Simulation summary

H interstitial in 1:3:6 (In:Ga:Zn) amorphous In-Ga-Zn oxide, sample #3, 154 atoms by DD-PBE0 + transition-state theory with r2SCAN prefactors (remark: a learned potential made the glass; the activation energy is too high, to judge by measurements) → effective activation energy of defect diffusion, charge state +1, 100 to 400 °C 1.18 eV, log10 of the diffusion pre-exponential factor D_0 in cm²/s, charge state +1, 100 to 400 °C -1.9
polar dissociation of an isolated CH₂FI molecule to CH₂F⁺ and I⁻ by electron impact by ωB97M-V//ωB97X-D3(BJ) (remark: not checked against measurements) → thermochemical threshold E_th(0 K) 8.22 eV
amorphous multicomponent oxide with In, Ga and Zn cations in a mole ratio of 1:3:2, O atom (bonded to 2 Ga and 1 Zn; 2.73 Å from the defect) at an O vacancy holding two H (charge 0; as two H on metals; the missing O was bonded to 2 Ga and 1 Zn; nearest metals Ga at 1.7 Å, Zn at 2.0 Å, Ga at 2.0 Å, Ga at 3.1 Å and In at 3.4 Å) by LAK on r2SCAN geometries (remark: such values missed their lab check; a learned potential made the glass) → C_Q(¹⁷O) 4.29 MHz
the gas-phase reaction ScH3 → ScH2 + H by a collision-limit estimate on PBE0-D3(BJ) (remark: not checked against measurements) → upper limit of log10 k∞ (k∞ in s⁻¹) at 200 °C -14.4, upper limit of log10 k∞ (k∞ in s⁻¹) at 300 °C -9.0, upper limit of log10 k∞ (k∞ in s⁻¹) at 400 °C -5.3
gaseous InCl2(OH), name: dichloro(hydroxo)indium by ωB97M-V//ωB97X-D3(BJ) → ΔE_relax (cation, neutral geometry → cation geometry) -1.01 eV, change in anion energy upon geometry optimization from the neutral structure -1.24 eV
Si-I, chlorine at a substitutional site (Cl_Si), charge +2, spin 1/2, about C2v symmetry, nucleus: Si with 3 Si at 2.31 to 2.32 Å, with the most spin, mean of 2 alike by DD-PBE0 on HSE06 geometries (remark: the isotropic part lacks core polarization) → isotropic ²⁹Si hyperfine parameter A_iso -36.3 MHz, anisotropic HF interaction constant b for ²⁹Si (defined by A∥ = a + 2b) -24.8 MHz
Ge in #227, perfect 60° dislocation, Burgers vector 1/2⟨110⟩, line along ⟨110⟩, glide plane (111), core structure: glide set, with a 5/7 ring and its core atoms paired along the line, dipole array with cores 20 Å apart by DFT (r2SCAN) (remark: not checked against measurements) → lower bound of the signed atomic volume change (Voronoi, vs. bulk) at the core -8.5 %, max. ΔV/V_bulk of the atomic Voronoi cells at the core 16.2 %
AlN (wurtzite), In content 4.17% of cation sites, zero pressure, one Al₄₆In₂N₄₈ SQS by DFT (PBEsol) (remark: not checked against measurements) → cell length a 3.129 Å, c-axis lattice parameter 5.017 Å
SiClCH₃* -> SiCH₃* + Cl* on IrSi(011) with Si termination, in the b < a < c setting by harmonic transition-state theory on optB88-vdW//rev-vdW-DF2 (remark: the same calculation in rev-vdW-DF2 missed its lab check on barriers) → log10 of the forward rate coefficient in s⁻¹ at 200 °C 9.8, log10 of the forward rate coefficient in s⁻¹ at 300 °C 10.4, log10 of the forward rate coefficient in s⁻¹ at 400 °C 10.8, log10 of the reverse rate constant in s⁻¹ at 300 °C, per site at unit coverages 10.2
aqueous Si-Ge scission with F⁻ as the etching species (Si(GeH₃)(OH)₂-GeH₃ cluster for SiGe), 3 extra explicit H2O, [etchant] = 1 M, associative pathway by PBE0-D3(BJ)/SMD//B3LYP-D4 (remark: this method missed its lab check) → Gibbs free energy of the reactant complex relative to the separated reactants at 25 °C 11.6 kJ/mol, ΔG‡(TS1) vs. separated reactants (Si–F formation, 25 °C) 47.5 kJ/mol, relative free energy ΔG of the adduct IM1 at 25 °C (separated reactants taken as zero) 26.0 kJ/mol, relative free energy of TS2 at 25 °C (Si-Ge cleavage, separated reactants taken as zero) 28.1 kJ/mol, relative Gibbs energy ΔG of INT2 (bond cleaved, incoming group bound to the central atom, 25 °C, separated reactants as zero) 9.2 kJ/mol, free energy of the H-transfer transition state TS3 relative to the isolated reactants at 25 °C 12.9 kJ/mol
uncoated TiN(100) substrate, ordered monolayer of the amine C18H39N (R-NH2 → RNH2*, R = octadecyl) by rev-vdW-DF2 (remark: this kind of calculation missed its lab check) → coverage Γ of lowest E per molecule (tested at 3.2, 3.74 and 4.48) 3.20 molecules/nm²
bond cleavage in gaseous WH₂F₄⁻ yielding WH₂F₃⁻ and a neutral F atom by ωB97M-V//ωB97X-D3(BJ) (remark: not checked against measurements; a ground state's spin is unsure; spin-contaminated) → energy change on dissociation at 0 K 5.20 eV
an isolated pair of neutral Ca and Ag atoms, lowest electronic state found, relative to the separate atoms by scalar-relativistic r2SCAN (remark: not checked against measurements) → E_int at R = 1.2 Å 53.36 eV, E_int at R = 1.3 Å 35.01 eV, E_int at R = 1.4 Å 22.95 eV, E_int at R = 1.5 Å 15.04 eV, E_int at R = 1.6 Å 9.685 eV, E_int at R = 1.8 Å 3.705 eV
a free-standing (100) film of 6 cation layers cut from polar orthorhombic (Pca21) HfO2, polar axis c, 1×2 cell, bare, doped with 2 La for Hf and 1 O vacancy per 51 Å² cell, dopants in the middle layers by r2SCAN on r2SCAN+rVV10 geometries (remark: not checked against measurements; the doped film is only metastable) → solution energy (hexagonal La₂O₃ consumed, monoclinic HfO₂ formed) 0.940 eV per La, absolute difference in vacuum-level step between the doped and undoped films 0.80 eV
polar o-ZrO₂ co-doped on the cation sublattice with Sc (6.25%) and Nb (6.25%), fully relaxed, one Zr₂₈Sc₂Nb₂O₆₄ SQS, lowest unconstrained polarization switching pathway found for 32 f.u. by r2SCAN+rVV10 → volume per cation site at the transition state 33.77 Å^3, calculated band gap (at the transition state) 3.7 eV
ZnInGaO4 in R3m, Cr on Ga's site, ordered model, charge +1, 2 unpaired electrons, no free-carrier scattering, 1e20 defects/cm³, 300 K, relaxation-time approximation by HSE06 (partly with r2SCAN force constants) + T-matrix and Boltzmann transport (remark: the same calculation in r2SCAN missed its lab check on dopants that give free carriers; the defect's scattering is probably a little low; leaves out scattering by the defect's spin or reorientation; the real, disordered material conducts heat much less well) → phonon frequency at 50% cumulative lattice thermal conductivity 1.8 THz, phonon MFP Λ at κ_cum/κ_L = 50% 180 nm